First-principles data

At the PBEsol level, a (001)-oriented slab of ordered LaP₀.₈As₀.₂ (≈11-Å-thick layer, film plane {110} in the underlying cubic frame, outermost La exchanged for Sc) shows a work function of 4.40 eV.